Simulation summary

HSE06 on r2SCAN geometries gives an O atom (bonded to 1 In and 2 Ga; 3.00 Å from the defect) at interstitial H (charge -1; as a hydroxyl; nearest metals Ga at 2.5 Å, Ga at 2.6 Å, In at 2.8 Å, Ga at 3.1 Å and Ga at 3.1 Å) in amorphous In-Ga-Zn oxide (In:Ga:Zn = 2:1:1) (remark: such values missed their lab check; a learned potential made the glass; it may ionize in a larger cell; metals trap two of the electrons, and in HSE06 such forms are almost never as stable as charge +1; includes a lasting rearrangement of the glass) an oxygen-17 quadrupolar coupling C_Q of 4.59 MHz. optB88-vdW//rev-vdW-DF2 predicts that CH2C(CH)OH(a) → CH2C(CH)O(a) + H(a) on the Ru(10-11) facet (remark: the same calculation in rev-vdW-DF2 missed its lab check) has an energy barrier for the surface reaction from the adsorbed initial state of 0.72 eV. DD-PBE0 on HSE06 geometries gives a vacancy of Si in beta-Si3N4 (P63/m) (charge 0, spin 1, about Cs symmetry, nucleus: Si with 4 N at 1.71 to 1.74 Å, 1.71 Å from the atom with the most spin, mean of 2 alike) a local spin population from Voronoi analysis of 0.006 electrons. ωB97M-V/SMD//B3LYP-D4 predicts that the cleavage of the Ge–O bond by HF in water for the Ge(OH)3-OSiH3 cluster model of oxidized SiGe (associative attack at 1 molar etchant, with 3 more water molecules included explicitly) (remark: this method missed its lab check; in ωB97M-V/SMD it lies below a neighboring minimum, so is no barrier from that side) has a relative free energy of the second transition structure (H transfer) at 25 °C, with the sum of the isolated reactants set to zero of 20.1 kJ/mol.